Calculated properties

rVV10 gives orthorhombic Mo2ZrSnS8 in #38 a volume of 21 Å³/atom.
PBEsol+DMFT gives rhombohedral Ca2MnRh3 in #166 a calculated band gap of 0.0 eV.